Q: What does r2SCAN meta-GGA give for B trapped at a vacancy of Ru in Ru2Al3 [I4/mmm] (B next to 4 Ru and 1 Al, one Al atom moved from its own site to a site of Ru)?
A: The Bader charge of B is -0.35 e and the Bader volume of B is 9.6 Å³.